{"compound": "the gas-phase ion-pair formation e⁻ + TiH2F2 → TiHF2⁺ + H⁻ + e⁻", "method": "CCSD(T)//ωB97X-D3(BJ)", "remark": "not checked against measurements", "thermodynamic threshold (T = 0 K) [eV]": 10.68}
{"compound": "gas-phase dissociative ionization e⁻ + SiH3(OPh) → SiH3⁺ + OPh + 2 e⁻", "method": "r2SCAN-D4//ωB97X-D3(BJ)", "remark": "not checked against measurements", "thermodynamic threshold (T = 0 K) [eV]": 11.96}
{"compound": "the gas-phase dissociative ionization e⁻ + Ga(OiPr) → Ga + OiPr⁺ (rearranged) + 2 e⁻", "method": "PBE0-D3(BJ)//ωB97X-D3(BJ)", "remark": "not checked against measurements", "thermodynamic threshold (T = 0 K) [eV]": 9.64}
{"compound": "the gas-phase dissociative ionization e⁻ + LaCl3(OMe2) → LaCl3⁺ + Me2O + 2 e⁻", "method": "B2GP-PLYP-D3(BJ)//ωB97X-D3(BJ)", "remark": "not checked against measurements", "thermodynamic threshold (T = 0 K) [eV]": 11.42}
{"compound": "gas-phase dissociative electron attachment e⁻ + As(SiMe3)Cl2 → As(SiMe3)Cl + Cl⁻", "method": "B2GP-PLYP-D3(BJ)//ωB97X-D3(BJ)", "remark": "not checked against measurements", "thermodynamic threshold (T = 0 K) [eV]": -0.30}
{"compound": "the gas-phase dissociative electron attachment e⁻ + Mn(OAc)2 → Mn(OAc)⁻ + OAc", "method": "B2GP-PLYP-D3(BJ)//ωB97X-D3(BJ)", "remark": "not checked against measurements", "thermodynamic threshold (T = 0 K) [eV]": 4.04}
{"compound": "gas-phase dissociative ionization e⁻ + MnMe(CO)2 → MnMe(CO)⁺ + CO + 2 e⁻", "method": "PBE0-D3(BJ)//ωB97X-D3(BJ)", "remark": "not checked against measurements", "thermodynamic threshold (T = 0 K) [eV]": 7.28}
{"compound": "gas-phase ion-pair dissociation e⁻ + SnClBr2 → SnClBr⁺ + Br⁻ + e⁻", "method": "PBE0-D3(BJ)//ωB97X-D3(BJ)", "remark": "not checked against measurements", "thermodynamic threshold (T = 0 K) [eV]": 7.83}
{"compound": "gas-phase dissociative electron attachment e⁻ + SiMe3Cl → SiMe2Cl + CH3⁻", "method": "CCSD(T)//ωB97X-D3(BJ)", "remark": "not checked against measurements", "thermodynamic threshold (T = 0 K) [eV]": 3.91}
{"compound": "gas-phase ion-pair formation e⁻ + CH2tBu → CH3C(CH)(CH3)2⁺ (rearranged) + H⁻ + e⁻", "system": "parent molecule: neopentyl radical", "method": "r2SCAN-D4//ωB97X-D3(BJ)", "remark": "not checked against measurements", "thermodynamic threshold (T = 0 K) [eV]": 8.92}
{"compound": "dissociative electron attachment to gas-phase MoFCl2 yielding MoCl2⁻ + F", "method": "CCSD(T)//ωB97X-D3(BJ)", "remark": "not checked against measurements", "thermodynamic threshold (T = 0 K) [eV]": 2.76}
{"compound": "the gas-phase dissociative ionization e⁻ + Mo(SiH3)F5 → Mo(SiH3)F4⁺ (rearranged) + F + 2 e⁻", "method": "PBE0-D3(BJ)//ωB97X-D3(BJ)", "remark": "not checked against measurements", "thermodynamic threshold (T = 0 K) [eV]": 10.97}
{"compound": "gas-phase dissociative electron attachment e⁻ + Se(NH2)(OiPr) → Se(OiPr) + NH2⁻", "method": "B2GP-PLYP-D3(BJ)//ωB97X-D3(BJ)", "remark": "not checked against measurements", "thermodynamic threshold (T = 0 K) [eV]": 1.84}
{"compound": "gas-phase dissociative ionization e⁻ + Al(vinyl)Cl2 → AlCl2⁺ + C2H3 + 2 e⁻", "method": "CCSD(T)//ωB97X-D3(BJ)", "remark": "not checked against measurements", "thermodynamic threshold (T = 0 K) [eV]": 11.77}
{"compound": "gas-phase dissociative ionization e⁻ + TiH(NHMe)3 → TiH(NHMe)2 + NHMe⁺ (rearranged) + 2 e⁻", "method": "ωB97M-V//ωB97X-D3(BJ)", "remark": "not checked against measurements", "thermodynamic threshold (T = 0 K) [eV]": 9.44}
{"compound": "gas-phase dissociative electron attachment e⁻ + SnCl3(OiPr) → SnCl3⁻ + OiPr", "method": "B2GP-PLYP-D3(BJ)//ωB97X-D3(BJ)", "remark": "not checked against measurements", "thermodynamic threshold (T = 0 K) [eV]": -0.90}
{"compound": "the gas-phase dissociative ionization e⁻ + BCl(NH2) → BCl⁺ + NH2 + 2 e⁻", "method": "ωB97M-V//ωB97X-D3(BJ)", "remark": "not checked against measurements", "thermodynamic threshold (T = 0 K) [eV]": 13.92}
{"compound": "gas-phase dissociative ionization e⁻ + TeHPh → TeH⁺ + Ph + 2 e⁻", "method": "ωB97M-V//ωB97X-D3(BJ)", "remark": "not checked against measurements", "thermodynamic threshold (T = 0 K) [eV]": 11.71}
{"compound": "the gas-phase dissociative ionization e⁻ + NHF2 → NF2⁺ + H + 2 e⁻", "method": "ωB97M-V//ωB97X-D3(BJ)", "remark": "not checked against measurements", "thermodynamic threshold (T = 0 K) [eV]": 14.62}
{"compound": "the gas-phase dissociative ionization e⁻ + Cu(hfac)(vtms) → Cu(hfac) + SiMe3(vinyl)⁺ + 2 e⁻", "system": "hfac: hexafluoroacetylacetonato, vtms: vinyltrimethylsilane", "method": "ωB97M-V//ωB97X-D3(BJ)", "remark": "not checked against measurements", "thermodynamic threshold (T = 0 K) [eV]": 10.84}
{"compound": "the gas-phase ion-pair formation e⁻ + SbMe2(iPr) → SbMe2⁻ + iPr⁺ + e⁻", "method": "ωB97M-V//ωB97X-D3(BJ)", "remark": "not checked against measurements", "thermodynamic threshold (T = 0 K) [eV]": 8.63}
{"compound": "gas-phase DI process e⁻ + CH3CO → 2e⁻ + CO⁺ + CH3", "system": "parent molecule: acetyl radical", "method": "B2GP-PLYP-D3(BJ)//ωB97X-D3(BJ)", "remark": "not checked against measurements", "thermodynamic threshold (T = 0 K) [eV]": 14.49}
{"compound": "the gas-phase dissociative electron attachment e⁻ + Zn(SH) → Zn + SH⁻", "method": "PBE0-D3(BJ)//ωB97X-D3(BJ)", "remark": "not checked against measurements", "thermodynamic threshold (T = 0 K) [eV]": -0.87}
{"compound": "gas-phase dissociative electron attachment e⁻ + SiHMe(OEt)2 → SiHMe(OEt) + OEt⁻", "method": "PBE0-D3(BJ)//ωB97X-D3(BJ)", "remark": "not checked against measurements", "thermodynamic threshold (T = 0 K) [eV]": 3.31}